{"formula": "V2GeC MAX phase", "case": "(10-11) facet, V termination above C and, on the other side, Ge termination above V and C", "xc": "r²SCAN", "surface energy γ̄ (mean of top and bottom surfaces) [J m-2]": 2.05, "directionally averaged mean tensile surface stress f [N/m]": 2.4}
{"formula": "β-magnesium sulphate", "case": "Tb substitutional on Mg (TbMg)", "xc": "HSE06", "remark": "4f levels left out", "(+/−) transition level above the valence band [eV]": 5.24, "(+/−) transition level below the conduction band [eV]": 2.60}